[PBEsol] zinc-blende gallium(III) arsenide in F-43m, #216, tellurium at the arsenic position, q = +1: distance from Te to Ga (the 4 nearest Ga) = 2.68 Å, stretching force constant between Te and Ga (the 4 nearest Ga) = 4.0 eV/Å²
[PBEsol] one molybdenum adatom on a 1×1 commensurate silver overlayer two atomic layers thick on Ru(0001) (remark: the same calculation in r2SCAN+rVV10 missed its lab check on metal adatoms; the adatom is metastable, as it's lower once it enters or rearranges the surface; the added element's arrangement is assumed): adsorption energy from the free atom (negative if bound) = -2.288 eV
[CCSD(T)//ωB97X-D3(BJ)] formation of the Ru(NH₂)⁺/Cl⁻ ion pair in electron collisions with free RuCl(NH₂) molecules (remark: not checked against measurements): thermochemical threshold energy at 0 K = 7.93 eV
[HSE06-D3(BJ)//r2SCAN+rVV10] a-HfO₂ (6.7 OH/nm²), inhibitor layer of butyl(dimethylamino)dimethylsilane (bound by SiMe2(nBu)(NMe2) + H* → SiC6H15* + C2H7N), in-plane cell area 1.19 nm² (remark: r2SCAN+rVV10 missed its lab check on layers' densities and losses; one patch of a glass that a learned potential made): saturation coverage (until sites run out or further molecules gain over 0.7 eV less than the first) = 2.5 molecules per nm²
[r2SCAN] Pca2_1 Hf₀.₅Zr₀.₅O₂:(Gd,Ti) with 12.5% Gd and 6.25% Ti on the cation sublattice and 3.12% charge-compensating V_O on the O sublattice, zero stress, single Hf₁₃Zr₁₃Gd₄Ti₂O₆₂ SQS, single domain, axis 1 ∥ long axis, axis 3 ∥ P (fluorite reference) (remark: not checked against measurements; the polar phase is strongly distorted): piezoelectric constant d33 = -0.9 pm/V, piezoelectric constant d31 = -1.8 pm/V, piezoelectric constant d32 = -0.7 pm/V, piezoelectric constant d15 = 0.2 pm/V, piezoelectric constant d24 = 10.0 pm/V, piezoelectric constant d33,f of a clamped film (along c) = -1.66 pm/V
[CCSD(T)//ωB97X-D3(BJ)] Cl atom elimination from ScHCl₂ upon gas-phase electron capture to leave the ScHCl⁻ anion (remark: not checked against measurements): thermochemical threshold energy at 0 K = 4.21 eV
[ωB97X-D3(BJ)] homogeneous gas-phase silylation step BCl₃ + Si₂H₆ → BCl₂SiH₃ + SiH₃Cl: reaction entropy at 298 K and 1 bar = 30.8 J/(mol K), zero-point contribution to the reaction enthalpy = 1.8 kJ/mol
[r2SCAN on r2SCAN+rVV10 geometries] borophosphosilicate glass with three B and two P to 14 Si (modelled as Si28B6P4O75), reaction P-O + NH3 → P-NH2 + H-O of one molecule with one P-O bond, at one 1.57 Å bond picked as typical, with the attacked P bonded to 4 O, and the leaving O to 1 P and 1 Si at an angle of 138° to the bond (remark: not checked against measurements; the glass is a bond-switching model; other bonds change too): energy of the molecule beside the bond before it reacts (relative to the free gas and the empty glass) = -0.23 eV
[ωB97X-D3(BJ)] the gas-phase addition OsO4 + H2 → OsH(O)3(OH) (remark: a species has a lower, rearranged form): H-H distance (broken bond, in the product) = 2.86 Å, H-H Mayer bond order (broken bond, in the product) = 0.00, Os-H distance (new bond in the product) = 1.65 Å, Os-H Mayer bond order (new bond in the product) = 0.82, H-O distance (new bond in the product) = 0.98 Å, H-O Mayer bond order (new bond in the product) = 0.94
[ωB97M-V//r2SCAN+rVV10] Si(111), with one H on each top Si atom, reaction Si-H* + SiMe3(NMe2) → Si-SiMe3* + HNMe2 (ligand exchange on a hydrogen-ended surface), 1.15 nm² cell (remark: not checked against measurements): adsorption energy before reaction (negative if bound) = -0.46 eV, reaction energy (from the separated reactants to the separated products) = 0.16 eV, reaction energy (from the separated reactants to the adsorbed products, before desorption) = -0.21 eV, desorption energy of the gaseous product = 0.37 eV
[optB86b-vdW on r2SCAN geometries] cubic TaC (tantalum monocarbide) in Fm-3m, #225, copper at the carbon position, rich conditions defined by equilibrium with the elemental solids or by vacancy formation energies falling to zero, other intermetallic or compound phases disregarded (remark: not checked against measurements): solution energy (Ta-rich, Cu from bulk Cu) = 2.58 eV, solution energy (C-rich, Cu from bulk Cu) = 3.17 eV
[a collision-limit estimate on ωB97M-V//PBE0-D3(BJ)] gas-phase reaction Cr(CO)5 → Cr(CO)4 + CO (remark: not checked against measurements): log10 of an upper bound on the high-pressure rate constant in s⁻¹ (200 °C) = 1.7, log10 of an upper bound on the high-pressure rate constant in s⁻¹ (300 °C) = 4.6, log10 of an upper bound on the high-pressure rate constant in s⁻¹ (400 °C) = 6.6
[scalar-relativistic ωB97M-V] free pair of neutral yttrium and palladium atoms, zero of energy at infinitely separated atoms, lowest electronic state obtained (remark: not checked against measurements): interaction energy (2.2 Å apart) = -2.128 eV
[PBEsol] cubic RuAl (ruthenium aluminide) in Pm-3m, #221, [110] tensile deformation with full transverse and shear relaxation (remark: not checked against measurements; in r2SCAN an instability sets in before the peak): engineering tensile strain at the peak stress = 27.5 %
[ωB97M-V//r2SCAN+rVV10] NiCl2(10-14) with one added NiCl2 unit, reaction Ni(hfac)* + Cl* → NiCl(hfac)(g) at the added Ni atom (originally bonded to 4 Cl), 1.44 nm² cell (remark: not checked against measurements): desorption energy of the etch product = 1.96 eV
[scalar-relativistic r2SCAN] system of two uncharged Na atoms in free space, lowest state found, V(r)/(Z_1Z_2e²/4πε_0r) (remark: not checked against measurements): screening function (1.4 Å apart) = 0.00468, screening function (1.5 Å apart) = 0.00344, screening function (1.6 Å apart) = 0.00257, screening function (1.8 Å apart) = 0.00145, screening function (2 Å apart) = 0.000729, screening function (2.2 Å apart) = 0.000183
[transition-state theory on rev-vdW-DF2//r2SCAN+rVV10] a-SiO₂ (4.1 OH/nm²), MoCl5 adsorbed on a full inhibitor layer of acetic acid (bound by AcOH + OH* → C2H3O2* + H2O; 3.4 per nm²), less one molecule per cell,, in-plane cell area 1.45 nm² (remark: not checked against measurements; one patch of a glass that a learned potential made; the slab has a lower form; with estimated vibrations): Arrhenius activation energy of molecular desorption (400 °C) = 0.93 eV, log10 of the rate constant of molecular desorption in s⁻¹ (250 °C) = 8.7, log10 of the rate constant of molecular desorption in s⁻¹ (400 °C) = 10.8, log10 of the rate constant of molecular desorption in s⁻¹ (550 °C) = 12.0
[RPA+rSE@PBEsol//r2SCAN+rVV10] AlMe2Cl adsorbed on fluorinated bixbyite Y2O3(111), with 3.1 bridging F per nm², intact molecule, surface coverage 0.52 nm^-2 (remark: not checked against measurements; counts from the monomer, though the vapour can be largely dimers): adsorption energy (negative if bound) = -2.89 eV
[r2SCAN] an O vacancy holding one H in amorphous InGaZnO4 of low density (5.24 g/cm³), charge +1, with H bonded to Ga at 1.59 Å, Zn at 1.98 Å, and 2.82 Å from the nearest O (remark: a learned potential made the glass; this method's wavenumbers just missed their lab check): highest harmonic wavenumber of H = 1736 cm-1, Bader charge of H = -0.43 e
[ωB97X-D3(BJ)] gaseous CF3SH⁺, doublet, cation of: trifluoromethanethiol: zero-point energy = 0.627 eV, lowest harmonic wavenumber = 164 cm-1, highest harmonic wavenumber = 2650 cm-1
[r2SCAN] beta-silicon nitride in P6₃/m, #176, phosphorus at the silicon position, M_tot = 0 μ_B at q = +1, M_tot = 1 μ_B at q = 0 (remark: one charge is never the lowest (negative U)): mass-weighted displacement ΔQ between the charge states (+1/0) = 2.03 amu^½ Å, largest displacement of an atom between the charge states (+1/0) = 0.24 Å
[HSE06] tetragonal ordered Ge₀.₂₅Si₀.₇₅ in P-4m2, #115, oxygen at the germanium position, ordered alloy (remark: this method missed its lab check): transition level above valence band (0/-1) = 0.78 eV, transition level below conduction band (0/-1) = 0.14 eV
[r2SCAN ΔSCF on r2SCAN+rVV10 geometries] bare AlN(10-10) surface, C atom (in C3H7O; bonded to 3 H and C; C-C 1.54 Å) of reacted iPrOH (split into C3H7O (on Al) and H (on N)), surface coverage 1.08 nm⁻² (remark: its lab check passed, but had no case like this; other products may be lower): core-level C 1s binding energy (from the vacuum level of the adsorbate-free surface, calibrated to one measured line) = 289.62 eV
[scalar-relativistic CCSD(T)] free pair of neutral hydrogen and titanium atoms, zero of energy at infinitely separated atoms, lowest electronic state obtained (remark: not checked against measurements): interaction energy (1.2 Å apart) = 0.816 eV, interaction energy (1.4 Å apart) = -1.070 eV